Simulation summary

formula & case & theory & remark & result \\
\hline
scandium diffusion along the (11-21)[1-100] symmetric tilt grain boundary in hexagonal close-packed ruthenium & - & GGA-PBEsol & the same calculation in r2SCAN missed its lab check & Q ∥ [1-100] (incl. any defect formation) 3.47 eV; Q ∥ [11-2-6] (incl. any defect formation) 3.47 eV; activation energy difference relative to bulk diffusion, along the easiest direction -1.61 eV; Q_gb,min − Q_bulk + E_seg -2.22 eV \\
migration of zinc in the plane of the coincidence interface between Ir(111) and the Ti-terminated (111) face of TiN & matched at 16:13 surface cells, rotated by 13.9°, TiN strained by 0.8% and 0.8% & RPBE & the same calculation in r2SCAN missed its lab check; an idealized interface; metastable, as the host can rebuild around the defect & Q ∥ [-101] (incl. any defect formation) 3.52 eV; Q ∥ [1-21] (incl. any defect formation) 3.52 eV; activation energy difference relative to bulk diffusion, along the easiest direction -0.36 eV; Q_gb,min − Q_bulk + E_seg -0.55 eV \\
aluminum grain-boundary diffusion along the CSL Σ5 (210)[001] symmetric tilt boundary in face-centred cubic rhodium & - & GGA-PBEsol & the same calculation in r2SCAN missed its lab check & Q ∥ [001] (incl. any defect formation) 1.91 eV; Q ∥ [1-20] (incl. any defect formation) 2.47 eV; activation energy difference relative to bulk diffusion, along the easiest direction -1.90 eV; Q_gb,min − Q_bulk + E_seg -2.25 eV \\
Sn diffusion along the coincidence interface of Cu(111) with O-terminated α-quartz SiO2(0001) & matched at 4:1 surface cells, rotated by 0°, SiO2 strained by 2.8% and 2.8% & r²SCAN & this method missed its lab check; an idealized interface & Q ∥ [-101] (incl. any defect formation) 1.51 eV; Q ∥ [1-21] (incl. any defect formation) 1.51 eV; activation energy difference relative to bulk diffusion, along the easiest direction -0.17 eV; Q_gb,min − Q_bulk + E_seg -0.87 eV \\
O diffusion along the Σ13 (431)[-111] symmetric tilt grain boundary in fcc Cu & - & RPBE & the same calculation in r2SCAN missed its lab check & Q ∥ [-111] (incl. any defect formation) 0.54 eV; Q ∥ [2-57] (incl. any defect formation) 0.89 eV; activation energy difference relative to bulk diffusion, along the easiest direction 0.07 eV; Q_gb,min − Q_bulk + E_seg -0.98 eV \\
W diffusion in bulk bcc Mo & - & r²SCAN & this method missed its lab check & Arrhenius activation energy for diffusion, including any point-defect formation term 4.71 eV \\
Sn interface diffusion at the Cu(111) ∥ TaN(0001) CSL interface (WC-type TaN, N termination) & matched at 4:3 surface cells, rotated by 30°, TaN strained by -0.6% and -0.6% & GGA-PBEsol & the same calculation in r2SCAN missed its lab check; an idealized interface & Q ∥ [-101] (incl. any defect formation) 1.12 eV; Q ∥ [1-21] (incl. any defect formation) 1.12 eV; activation energy difference relative to bulk diffusion, along the easiest direction -0.66 eV; Q_gb,min − Q_bulk + E_seg -0.61 eV \\
O diffusion along the Σ5(310)[001] symmetric tilt GB in bcc Ta & - & GGA-PBEsol & the same calculation in r2SCAN missed its lab check & Q ∥ [001] (incl. any defect formation) 1.09 eV; Q ∥ [1-30] (incl. any defect formation) 1.09 eV; activation energy difference relative to bulk diffusion, along the easiest direction 0.06 eV; Q_gb,min − Q_bulk + E_seg -0.41 eV \\
Co diffusion along the coincidence interface of Cu(111) with Al-terminated wurtzite AlN(0001) & matched at 13:9 surface cells, rotated by 13.9°, AlN strained by -2.2% and -2.2% & RPBE & the same calculation in r2SCAN missed its lab check; an idealized interface & Q ∥ [-101] (incl. any defect formation) 1.72 eV; Q ∥ [1-21] (incl. any defect formation) 1.72 eV; activation energy difference relative to bulk diffusion, along the easiest direction -0.12 eV; Q_gb,min − Q_bulk + E_seg -0.19 eV \\
migration of ruthenium in the plane of the coincidence interface between Cu(111) and the Ti-terminated (111) face of TiN & matched at 4:3 surface cells, rotated by 30°, TiN strained by -2.4% and -2.4% & r²SCAN & this method missed its lab check; an idealized interface & Q ∥ [-101] (incl. any defect formation) 1.71 eV; Q ∥ [1-21] (incl. any defect formation) 1.71 eV \\
As transport along the Σ11 (113)/[1-10] symmetric tilt grain boundary in face-centred cubic Ir & - & r²SCAN & this method missed its lab check; may depend on the cell's width & Q ∥ [33-2] (incl. any defect formation) 3.17 eV; activation energy difference relative to bulk diffusion, along the easiest direction -0.42 eV; Q_gb,min − Q_bulk + E_seg -1.27 eV \\
migration of magnesium in the plane of the coincidence interface between Rh(111) and the N-terminated (111) face of TiN & matched at 16:13 surface cells, rotated by 13.9°, TiN strained by -0.4% and -0.4% & r²SCAN & this method missed its lab check; an idealized interface & Q ∥ [-101] (incl. any defect formation) 2.34 eV; Q ∥ [1-21] (incl. any defect formation) 2.34 eV; activation energy difference relative to bulk diffusion, along the easiest direction -1.25 eV; Q_gb,min − Q_bulk + E_seg -2.38 eV \\